Calculated properties

Q: What does RS-DDH give for Sn2HfGeN4 [Cm] (under uniaxial strain of +3% in the [010] direction, other dimensions fixed)?
A: The calculated VBM–CBM gap is 1.96 eV.

Task: estimate the AM05 result for HgSiF6 [R-3].
Answer: calculated minimum direct band gap 3.558 eV

Q: What does DFT (PBEsol) give for SnGe6C [P3m1] (uniaxial strain ε = +2.25% along [0001]) (remark: without LO-TO splitting)?
A: The ω_max(Γ) is 564 cm⁻¹.

Q: What does mTASK give for Pb2Cd2SSe3 [Pm]?
A: The calculated VBM–CBM gap is 1.34 eV.

Task: estimate the r2SCAN meta-GGA result for AgAu2TeSe3Cl [Cm].
Answer: calculated VBM–CBM gap 1.00 eV

Q: What does HSE06 hybrid DFT give for In4GaSb3Te3 [Pmm2]?
A: The calculated VBM–CBM gap is 0.58 eV.

Task: estimate the PET-OMAD-S+D3(BJ) (machine-learned potential) result for BeZn2CdSe4 [P-42m].
Answer: aggregate shear-wave velocity VS 2.230 km/s and Debye temperature derived from elastic moduli 267.4 K

Q: What does PET-OMat-S (machine-learned potential) give for Sc2Pt3Zn [P-3m1]?
A: The single-crystal elastic constant C11 is 159.4 GPa, the single-crystal elastic constant C12 is 130.0 GPa, the single-crystal elastic constant C13 is 95.75 GPa, the single-crystal elastic constant C33 is 211.7 GPa and the single-crystal elastic constant C44 is -26.25 GPa.

Q: What does DFT (PBEsol) give for Sn2HfGeAs4 [Cm] (remark: without LO-TO splitting)?
A: The ω_max(Γ) is 276 cm⁻¹.

Q: What does HSE06 hybrid DFT give for C40 VSi2 [P6_422]?
A: The calculated VBM–CBM gap is 0.00 eV.
As measured, VSi2 (P6422) has a band gap of 0 eV (a metal, no gap).

Q: What does HSE06@PBE give for RbAsH2 [Cm] (cell parameters taken from CsAsH2)?
A: The calculated VBM–CBM gap is 2.12 eV.

Q: What does DD-r²SCANH give for beta′-MoO3 [P2_1/c] (+2% equibiaxial strain in (001), other strain components zero)?
A: The calculated VBM–CBM gap is 2.77 eV.
Measurements on unstrained MoO3 (α, orthorhombic) find a band gap of 3.0 eV (bulk, approximate value).

Q: What does HSE06 hybrid DFT give for TaFeNiAl [I-4m2]?
A: The calculated VBM–CBM gap is 0.00 eV.

Q: What does mBEEF give for CoCu2Pd2 [P3m1] (under an applied pressure of 16 GPa)?
A: The average volume per atom is 12.9 Å³/atom.

Q: What does DFT (PBEsol) give for RbGaBr2Cl [P-1]?
A: The Hill-averaged shear modulus GH is 3.22 GPa, the Hill-averaged Young's modulus is 8.52 GPa, the maximum zone-centre vibrational frequency of the computational cell is 337.1 cm⁻¹, the formation energy referenced to the C2/m phases of RbGaCl3 and RbGaBr3 is -0.605 meV atom⁻¹, the Voigt-Reuss-Hill Poisson ratio ν_VRH is 0.321 and the polycrystalline longitudinal elastic wave velocity vl is 1.904 km/s.

Task: estimate the TASK result for ordered Mg0.6Cd0.4O [I4/mmm].
Answer: calculated minimum direct band gap 2.886 eV

Task: estimate the SOGGA result for ordered Si0.5Ge0.125Sn0.375 [P2] (uniaxial strain ε = +1.2% along [001]).
Answer: density of states N(E) averaged over approximately EF ± 0.2 eV 0.049 states/eV per atom, strain-induced change in total energy 0.795 meV atom⁻¹ and tension-positive uniaxial stress 0.886 GPa

Q: What does r2SCAN meta-GGA give for NaLiCd2I6 [Cm]?
A: The average volume per atom is 38.5 Å³/atom.

Task: estimate the r2SCAN meta-GGA result for ordered SrSe0.5Te0.5 [P4/mmm].
Answer: average volume per atom 34.5 Å³/atom

Task: estimate the r2SCAN meta-GGA result for HfSnSi2CGe3 [Cm] (remark: without LO-TO splitting).
Answer: ω_max(Γ) 706 cm⁻¹

Q: What does PET-OMat-S (machine-learned potential) give for V2Ni [P-3m1] (remark: without LO-TO splitting)?
A: The ω_max(Γ) is 272 cm⁻¹.

Q: What does DFT-LDA give for Sr4ZnIn [P4/mmm] (uniaxial strain ε = +2.4% along [001]) (remark: without LO-TO splitting)?
A: The ω_max(Γ) is 137 cm⁻¹.

Task: estimate the DFT (PBEsol) result for TiMoPtNi [Pmmm].
Answer: lowest optical-branch frequency at the BZ center (negative for an imaginary mode) 134.4 cm⁻¹, EPC constant λ 0.381 and average distance an electron travels between collisions at 300 K 5.849 nm

Q: What does DFT (PBEsol) give for AgSbO2 [C2/c] (remark: doubtful)?
A: The direction-averaged optical dielectric constant is 6.228 and the directionally averaged long-wavelength refractive index is 2.495.